Calculated properties

orthorhombic Ga3PAsSb (Imm2) by DFT-PBEsol → S-wave velocity of the polycrystalline material 2.801 km/s, Debye temperature ΘD from the average sound velocity 322.7 K
trigonal MgCd3S3Se (P3m1) by DFT-PBE → hole conductivity effective mass (directional harmonic mean) 0.399 m0
La3GaBr3 (Pm-3m) by DFT-PBE → ΔHf -1.5 eV/atom
rhombohedral PbHgO3 (R32) by PBE+D3 → mean atomic volume 15 Å3/atom
HfZrSi2O8 (I-4m2), at 12 GPa by DFT-PBEsol → mean atomic volume 10 Å3/atom
trigonal aluminium antimonate (AlSbO4) (P3_121), +3% biaxial strain in the (0001) plane, other dimensions held by HSE06@PBE → computed VBM–CBM gap 4.4 eV
orthorhombic AlB5As6 (Amm2) by PBE+D3(BJ) → ΔHf 0.5 eV/atom
KAgN2O4 (Cm) by SevenNet-l3i5+D3(BJ) (machine-learned potential) (remark: without LO-TO splitting) → highest Γ-point phonon frequency 1316 cm⁻¹